WC predicts that cubic AlCu2Ni (F-43m, No. 216) (pressure: 3 GPa) (remark: without LO-TO splitting) has a top zone-centre optical mode of 335 1/cm.

SevenNet-l3i5 (machine-learned potential) gives cubic BaO6SrZr2 (Fm-3m, No. 225) a mean atomic volume of 15.1 Å^3/atom.

GFN1-xTB (tight binding) predicts that CaF2-type nickel disilicide (-2.4% [001] uniaxial strain, lateral dimensions fixed) (remark: without LO-TO splitting) has a top zone-centre optical mode of 235 1/cm.

WC gives B19 IrW a computed band gap E_g of 0.00 eV.